First-principles data

formula  symmetry  system  functional  remark  result
tin monoarsenide  P6_3/mmc  with the lattice vectors of AlAs  MS1  -  N(E) within ~0.2 eV of EF 0.309 states/eV per atom; mean carrier speed at the Fermi energy 9.676 10⁵ m/s
Ti2TaBi  P4/mmm  -  DFT (PBEsol)  -  N(E) within ~0.2 eV of EF 0.756 states/eV per atom; mean carrier speed at the Fermi energy 3.391 10⁵ m/s; GH 68.92 GPa; VRH-averaged elastic modulus E 176.3 GPa; elastic stiffness constant C11 215.1 GPa; elastic stiffness constant C12 105.0 GPa
Pd2CuSn4  R-3m  at 2 GPa  HISS  -  N(E) within ~0.2 eV of EF 0.266 states/eV per atom
TiCo2Ge  Fm-3m  -  WC  -  N(E) within ~0.2 eV of EF 0.352 states/eV per atom; mean carrier speed at the Fermi energy 2.843 10⁵ m/s; spin polarization near EF 47.17 %; maximum site-projected spin moment 1.017 μB
Lu3Zn2Ga  P4/mmm  -  hybrid DFT (HSE06)  -  N(E) within ~0.2 eV of EF 0.466 states/eV per atom
Ti3In  P4/mmm  -  DFT (PBEsol)  -  N(E) within ~0.2 eV of EF 1.690 states/eV per atom; mean carrier speed at the Fermi energy 1.919 10⁵ m/s
MnAg2AuS4  I-42m  under biaxial strain of +0.5% in the (001) plane  DFT (PBEsol)  -  N(E) within ~0.2 eV of EF 0.382 states/eV per atom; spin polarization near EF 65.75 %; maximum site-projected spin moment 1.986 μB; energy relative to the unstrained structure 0.110 meV/atom; mean in-plane stress σ∥ (positive = tensile) 0.203 GPa
ZrV2CN2  Imm2  -  SOGGA  -  N(E) within ~0.2 eV of EF 0.574 states/eV per atom
ZnV4GaC2  P-6m2  with the lattice vectors of MgV4GaC2  N12  -  N(E) within ~0.2 eV of EF 0.542 states/eV per atom
CaPt2GaSi  I4mm  -  hybrid DFT (HSE06)  -  N(E) within ~0.2 eV of EF 0.383 states/eV per atom
Ca2HfTaN4  P2/m  -  BEEF-vdW  -  N(E) within ~0.2 eV of EF 0.201 states/eV per atom
IrRu  Pm-3m  -  hybrid DFT (HSE06)  -  N(E) within ~0.2 eV of EF 0.757 states/eV per atom; spin polarization near EF -19.50 %; maximum site-projected spin moment 1.886 μB
Cu3ZnAl2  P4/mmm  -  r2SCAN+rVV10  -  N(E) within ~0.2 eV of EF 0.189 states/eV per atom
Ge2Sn5C  Pmm2  -  DFT (PBEsol)  -  N(E) within ~0.2 eV of EF 0.235 states/eV per atom
YCu2Ga3  P6/mmm  -  HSEsol  -  N(E) within ~0.2 eV of EF 0.225 states/eV per atom
LaZnSn2Si  I4mm  -  DFT (r2SCAN)  -  N(E) within ~0.2 eV of EF 0.341 states/eV per atom; ħω_p (directional average) 5.691 eV; ab-plane unscreened plasma frequency 6.795 eV; ħω_p,c 2.197 eV; mean ρ0 × λ over crystal directions 14.66 10⁻¹⁶ Ω m²; basal-plane resistivity scaling figure of merit (ρ0λ) 10.44 10⁻¹⁶ Ω m²
TiMo  I4/mmm  -  SG4  -  N(E) within ~0.2 eV of EF 1.318 states/eV per atom
CsCo2P2  I4/mmm  uniaxially strained by +0.8% along [001]  DFT (r2SCAN)  -  N(E) within ~0.2 eV of EF 0.433 states/eV per atom; energy relative to the unstrained structure 0.276 meV/atom; uniaxial stress σ (positive in tension) 0.620 GPa
Sc2S  P4/nmm  -  HISS  -  N(E) within ~0.2 eV of EF 0.510 states/eV per atom
Ta2Hf2Ru  I4/mmm  -  DFT (r2SCAN)  -  N(E) within ~0.2 eV of EF 1.084 states/eV per atom; GH 57.85 GPa; VRH-averaged elastic modulus E 153.7 GPa; elastic stiffness constant C11 296.5 GPa; elastic stiffness constant C12 87.59 GPa; elastic stiffness constant C13 138.1 GPa
HfTiRu2  Fm-3m  -  DFT-LDA  -  N(E) within ~0.2 eV of EF 0.228 states/eV per atom
ZrPt2SSe5  P3m1  +0.75% uniaxial strain along [0001]  GFN1-xTB (tight binding)  doubtful: it relaxed to a cell whose proportions differ from the given one's by over 8%  N(E) within ~0.2 eV of EF 0.730 states/eV per atom; energy relative to the unstrained structure 0.129 meV/atom; uniaxial stress σ (positive in tension) 0.426 GPa
Au6AgPd  Cmmm  with the lattice vectors of Au6LiAg  DFT (PBEsol)  -  N(E) within ~0.2 eV of EF 0.317 states/eV per atom
AlSc2In  Pmmm  -  MS2  -  N(E) within ~0.2 eV of EF 0.814 states/eV per atom; mean carrier speed at the Fermi energy 2.946 10⁵ m/s